Calculated properties

compound; symmetry; functional; calculated band gap [eV]; lab value
SrMg12Zn23O36; Cm; r2SCANh; 2.96; -
Rb3PbF6; P21/c, No. 14; HSE06 hybrid DFT; 1.43; -
Na2Ti6O13; C2/m; HSE06 hybrid DFT; 4.70; band gap = 3.5 eV (powder)
Gd12BiNb3O28; C2/m; HSE06 hybrid DFT; 3.31; -
In17RhSe27; P1, No. 1; HSE06 hybrid DFT; 1.26; -
Ga3PSe3; Pmn21; HSE06 hybrid DFT; 1.65; -
Be2PbSnP4; I-4; DD-r2SCANH with spin-orbit coupling; 0.74; -
Mg4CdS5; P3m1, No. 156; r2SCAN+rVV10; 2.67; -
ScIBr2; C2/m, No. 12; r2SCAN+rVV10; 2.73; -
MnIn31Te16S32; Cm, No. 8; HSE06 hybrid DFT; 0.68; -
LiZn2GaSe4; I-42m, No. 121; HSE06 hybrid DFT; 2.75; -
chalcopyrite silver gallium selenide; I-42d, No. 122; HSE06 with spin-orbit coupling; 1.34; band gap = 1.8 eV (chalcopyrite, 298 K, direct)
Ca5Al2Bi6; Pbam; r2SCAN+rVV10; 0.00; -
MgSbF5; P21/c, No. 14; HSE06 hybrid DFT; 5.59; -
Rh2ZnB; Cmcm; HSE06 hybrid DFT; 0.00; -
SrHf4N6; Cmcm, No. 63; HSE06 hybrid DFT; 1.39; -